amorphous SiO2 with a methylated surface, used as a model of SiOCH, having 2.8 Si-CH3 and 1.4 OH per square nanometer, reaction O-H* + SiH3(NiPr2) → O-SiH2(NiPr2)* + H2 (SiH3(NiPr2) = (diisopropylamino)silane), 1.45 nm² supercell by r2SCAN+rVV10 (remark: one patch of a glass that a learned potential made; the slab may have a lower form) -> interatomic distance across the newly formed Si–O bond in the relaxed product 1.65 Å
Si(100)-(2×1), with one H on each dimer atom, etch step (*Si)2SiF2 + H2O2(g) → (*Si)SiF2(OH) + *Si(OH) (H2O2 breaking the Si-Si back bond; once the site has reacted with 1 HF), 1.18 nm² cell by r2SCAN+rVV10 -> length of the new Si-O bond in the product (shorter of two) 1.66 Å, length of the new Si-O bond in the product (longer of two) 1.73 Å
hydroxylated α-Al2O3(0001), with 15.3 bridging OH per nm², reaction O-H* + O-SiH2I* → (O)2SiH2* + HI (later ligand exchange; following O-H* + SiH2I2 → O-SiH2I* + HI; the grafted Si is bonded to one O of the surface), 1.37 nm² cell by r2SCAN+rVV10 (remark: other bonds change too) -> interatomic distance of the newly created Si-O bond in the reaction product 1.65 Å
Si0.5Ge0.5(100)(2×1) with two H per dimer (one on each atom), etch step (*Ge)(*GeH)(*Si)SiH + H2O(g) → (*Ge)(*GeH)SiH(OH) + *SiH (H2O breaking the Si-Si back bond), initial d(Si–H) = 1.49 Å, d(Si–Si) = 2.36 Å, d(Si–Ge) = 2.40 and 2.45 Å at the reacting Si, 2.36 Å bond cleaved, 1.22 nm² supercell by r2SCAN+rVV10 (remark: one random arrangement of the alloy) -> interatomic distance between the newly bonded Si and O atoms in the product 1.66 Å, interatomic distance between the newly bonded Si and H atoms in the product 1.49 Å
amorphous Si3N4 with 4.3 NH2 and 4.3 NH per nm², reaction NH2* + Si(OH)(OtBu)3 → C12H27O4Si* + NH3 (Si(OH)(OtBu)3 = tris(tert-butoxy)(hydroxy)silane), 1.16 nm² cell by r2SCAN+rVV10 (remark: its edge-sharing tetrahedra may be unusually reactive; one patch of a glass that a learned potential made; the slab has a lower form) -> interatomic distance across the newly formed Si–O bond in the relaxed product 1.64 Å